Compound	Case	Method	Remark	Result
gaseous HfCpCl	name: chloro(cyclopentadienyl)hafnium	B2GP-PLYP-D3(BJ)//ωB97X-D3(BJ)	not checked against measurements	anion vertical detachment energy 0.75 eV
InGaZnO4 (amorphous, 6.9 surface OH per nm²)	Si atom (in Cl2HSi; bonded to H and 2 Cl, and to O of the surface) of reacted SiHCl3 (split into Cl2HSi (on O) and Cl (on Ga)), adsorbate coverage of 0.86 per nm²	HSE06 ΔSCF on r2SCAN+rVV10 geometries	its lab check passed, but had no case like this; one small patch, and a learned potential made the glass; the surface is metastable, as it has a lower form; other products may be lower	core-level Si 2p3/2 binding energy (from the vacuum level of the adsorbate-free surface, calibrated to one measured line) 108.03 eV